DFT results

Within PET-OMAD-S (machine-learned potential), TaNb3As4 (C2) is found to have a formation energy of -0.7 eV/atom. Within DFT (PBEsol), tetragonal W2MnCo3Ga2 (I4mm) is found to have a formation energy of -0.1 eV/atom. Within optB88-vdW, Ta2MoWC3 (R3m) (remark: doubtful: it includes the strain energy of another functional's geometry) is found to have a formation energy of -0.3 eV/atom. Within PET-MAD-S 1.6 (machine-learned potential), orthorhombic LiInS (Cmcm) is found to have a formation energy of -1.0 eV/atom. Within PET-OMat-S (machine-learned potential), tetragonal TaZnAl2 (I-4m2) is found to have a formation energy of -0.2 eV/atom. Within DFT (PBEsol), trigonal BeZn2S3 (P3m1) is found to have a formation energy of -0.9 eV/atom. tetragonal NiAu2In (P4/mmm) was studied in DFT-LDA (remark: doubtful: it includes the strain energy of another functional's geometry), where its formation energy equals 0.0 eV/atom. tetragonal InB4N5 (I-4m2) was studied in DFT-LDA, where its formation energy equals -1.0 eV/atom.